First-principles data

Compound, Symmetry, Functional, Remark, E_form [eV per atom]
SrCa3Ag3Pd, Pmm2, GGA-PBEsol, -, -0.3
K3Ag3SbAs, R3m, DFT-LDA, -, -0.3
Y2AgSe, Cmcm, BLYP, doubtful: it includes the strain energy of another functional's geometry, -1.1
Zr2NbSnS6Te2, Cm, rev-vdW-DF2, -, -1.0
RhCo4Al5, P4/mmm, PET-OMat-S (machine-learned potential), -, -0.7
Ba2MgAu, P4/mmm, r2SCAN+SOC, -, -0.4
V4Co3Os, Im-3m, MACE-MPA-0 (machine-learned potential), -, -0.1
Mg5S3Se2, Immm, GGA-PBEsol, -, -1.4
CaMgNi2In4, Amm2, r²SCAN, -, -0.3
Ca3RhCu, Pmmn, r2SCAN+SOC, doubtful: it includes the strain energy of another functional's geometry, -0.2
Ta3Ge2, P4/mbm, GGA-PBEsol, -, -0.3
Ba5V5O14, P-3m1, r2SCAN+rVV10, -, -3.0
MgZn3Se2S2, Cmm2, HSE, -, -1.0
MnFe2PtNi4, Amm2, MACE-MPA-0 (machine-learned potential), -, -0.1
Y2Au2Bi, P4/mbm, r²SCAN, -, -0.9
Pd4SiP, I4_1/amd, PET-MAD-S 1.6 (machine-learned potential), -, -0.5